DFT results

| Crystal | Space group | System | experimental value | Functional | Remark | Result |
|---|---|---|---|---|---|---|
| 2H-Si$_{0.5}$Ge$_{0.5}$ | - | uniaxially strained by -4.5% along [11-20] | - | vdW-DF-C09 | - | lowest optical phonon frequency at Γ (imaginary shown as negative) 62.16 cm^-1 |
| ordered Sn$_{0.3}$Si$_{0.7}$ | #160 | - | - | PBEsol | - | lowest optical phonon frequency at Γ (imaginary shown as negative) 43.67 cm^-1 |
| Ru$_5$GeSi$_2$ | #10 | - | - | MACE-MPA-0 (machine-learned potential) | - | lowest optical phonon frequency at Γ (imaginary shown as negative) 77.52 cm^-1 |
| RuPt | R-3m | -0.5% biaxial strain in the (0001) plane | - | PET-MAD-S 1.6 (machine-learned potential) | - | lowest optical phonon frequency at Γ (imaginary shown as negative) 122.6 cm^-1 |
| PbSb2O6-type SrSb2O6 | P-31m | +1.5% biaxial strain in the (0001) plane | - | PBE | - | lowest optical phonon frequency at Γ (imaginary shown as negative) 115.2 cm^-1; relative permittivity ε$_r$ (electronic contribution, averaged over directions) 3.530 |
| ordered Ba$_{0.5}$Sr$_{0.5}$F$_2$ | #123 | - | - | PBE | - | lowest optical phonon frequency at Γ (imaginary shown as negative) 101.9 cm^-1; relative permittivity ε$_r$ (electronic contribution, averaged over directions) 2.286; orientationally averaged refractive index in the long-wavelength limit 1.512; refractive index difference n$_e$ − n$_o$ 0.002 |
| LiSbTe$_2$ | #160 | - | - | PET-OMat-S (machine-learned potential) | - | lowest optical phonon frequency at Γ (imaginary shown as negative) 42.80 cm^-1 |
| WSeTe | - | sheet, +1.5% uniaxial strain along a shortest lattice vector | - | Stillinger-Weber (force field) | - | lowest optical phonon frequency at Γ (imaginary shown as negative) 130.5 cm^-1 |
| ordered CrW$_{0.5}$Mo$_{0.5}$N$_2$ | #156 | - | - | PET-OMat-S (machine-learned potential) | - | lowest optical phonon frequency at Γ (imaginary shown as negative) 60.90 cm^-1 |
| ordered Mg$_{0.5}$Cd$_{0.5}$Te | #115 | -2.4% [001] uniaxial strain, lateral dimensions fixed | - | PBEsol | doubtful: the differences between the cells may be largely numerical noise or rounding | lowest optical phonon frequency at Γ (imaginary shown as negative) 31.77 cm^-1 |
| ScBN$_2$ | #123 | under an applied pressure of 6 GPa | - | PBE | - | lowest optical phonon frequency at Γ (imaginary shown as negative) -746.9 cm^-1 |
| YAl$_3$O$_6$ | #146 | -3.6% [0001] uniaxial strain, lateral dimensions fixed | - | MACE-MPA-0 (machine-learned potential) | - | lowest optical phonon frequency at Γ (imaginary shown as negative) 153.6 cm^-1 |
| SnMoS$_4$ | #187 | - | - | PBE+D3(BJ) | - | lowest optical phonon frequency at Γ (imaginary shown as negative) 34.79 cm^-1 |
| cadmium chloride | - | 2D sheet, +3% in-plane uniaxial strain perpendicular to the shortest lattice vector | - | LDA | - | lowest optical phonon frequency at Γ (imaginary shown as negative) 128.4 cm^-1 |
| B20 CoSi | P213 | -4.5% biaxial strain in the (001) plane, other dimensions held | - | GFN1-xTB (tight binding) | - | lowest optical phonon frequency at Γ (imaginary shown as negative) 181.8 cm^-1 |
| PdInSn2 | P-3m1 | - | - | PET-OMat-S (machine-learned potential) | - | lowest optical phonon frequency at Γ (imaginary shown as negative) 44.94 cm^-1 |
| omega-phase titanium | - | (10-10) in-plane biaxial strain of +1% | - | MEAM (force field) | - | lowest optical phonon frequency at Γ (imaginary shown as negative) 90.60 cm^-1 |
| indium nitride | - | - | - | PBEsol+D3(BJ) | - | lowest optical phonon frequency at Γ (imaginary shown as negative) 82.42 cm^-1 |
| ordered Sn$_{0.5}$Si$_{0.5}$O$_2$ | #65 | ε$_{biax}$ = +2.4% in the (010) plane, all other strains zero | - | MACE-MPA-0 (machine-learned potential) | - | lowest optical phonon frequency at Γ (imaginary shown as negative) 172.1 cm^-1 |
| ordered Zr$_{0.5}$Ti$_{0.5}$VSi$_2$ | #47 | - | - | PET-MAD-S 1.6 (machine-learned potential) | - | lowest optical phonon frequency at Γ (imaginary shown as negative) -95.76 cm^-1 |
| trigonal selenium | #154 | (11-20) in-plane biaxial strain of -2% | - | PBE+D3(BJ) | - | lowest optical phonon frequency at Γ (imaginary shown as negative) 129.4 cm^-1 |
| lithium niobate | #160 | - | LiNbO3 (R3c): electronic permittivity = 4.5 (single crystal, at 1060 nm, square of refractive index at 1.06 um), refractive index = 2.286 (single crystal, n0), size of the birefringence = 0.09 (single crystal, at 589 nm) | PBE | - | lowest optical phonon frequency at Γ (imaginary shown as negative) 153.0 cm^-1; relative permittivity ε$_r$ (electronic contribution, averaged over directions) 4.765; orientationally averaged refractive index in the long-wavelength limit 2.183; refractive index difference n$_e$ − n$_o$ -0.155 |
| gallium antimonide | - | uniaxially strained by -3% along [111] | - | PET-OMAD-S (machine-learned potential) | - | lowest optical phonon frequency at Γ (imaginary shown as negative) 217.4 cm^-1 |
| cadmium iodide | - | 2D sheet, both in-plane lattice constants changed by +1.5% | - | PBEsol | - | lowest optical phonon frequency at Γ (imaginary shown as negative) 50.64 cm^-1 |
| HgPbSTe | #160 | - | - | r2SCAN | doubtful: this method may have relaxed the cell to another structure than the given one | lowest optical phonon frequency at Γ (imaginary shown as negative) 30.09 cm^-1 |
| SnCdTe$_2$ | #166 | - | - | MACE-MPA-0 (machine-learned potential) | - | lowest optical phonon frequency at Γ (imaginary shown as negative) 50.73 cm^-1 |
| Ta$_3$W$_4$ | #146 | - | - | PET-MAD-S 1.6 (machine-learned potential) | - | lowest optical phonon frequency at Γ (imaginary shown as negative) 106.2 cm^-1 |
| orthorhombic zinc monoantimonide | - | uniaxially strained by -1% along [100] | - | MACE-MPA-0+D3(BJ) (machine-learned potential) | - | lowest optical phonon frequency at Γ (imaginary shown as negative) 32.86 cm^-1 |
| cubic lithium antimonide | - | - | - | PBEsol | - | lowest optical phonon frequency at Γ (imaginary shown as negative) 179.3 cm^-1 |
| CoNi$_3$Si$_8$ | #47 | (001) in-plane biaxial strain of +1% | - | PBE | - | lowest optical phonon frequency at Γ (imaginary shown as negative) 112.1 cm^-1 |
| hcp magnesium | - | - | - | PBEsol | - | lowest optical phonon frequency at Γ (imaginary shown as negative) 126.4 cm^-1 |
| WSiO$_4$ | #113 | - | - | CHGNet 0.3.0 (machine-learned potential) | - | lowest optical phonon frequency at Γ (imaginary shown as negative) 104.2 cm^-1 |